Simulation summary

- dried amorphous SiO₂ with 1.4 × 10¹⁴ free OH/cm² and strained, exposed surface Si, reaction O-H* + Ru(tmm)(CO)3 → O-Ru(CO)3(tmm·H)* (Ru(tmm)(CO)3 = tricarbonyl(trimethylenemethane)ruthenium) at a full inhibitor layer of aniline (bound by aniline → C6H6N* + H*; 1.4 per nm²), less one molecule per cell,, cell footprint 1.45 nm², gas pressure set to 10 Pa: transition-state theory on ωB97M-V//r²SCAN+rVV10 (remark: not checked against measurements; one patch of a glass that a learned potential made; the slab has a lower form; with estimated vibrations) Arrhenius activation energy of the reaction from the adsorbed state at 250 °C 1.24 eV, log k (base 10, k in s⁻¹) for the surface reaction from the adsorbed state at 250 °C 0.6, log10(k_−1/s⁻¹) for the reverse step at 250 °C -1.9, log10 of the forward turnover frequency in s⁻¹ at 250 °C, neglecting the reverse reaction -7.0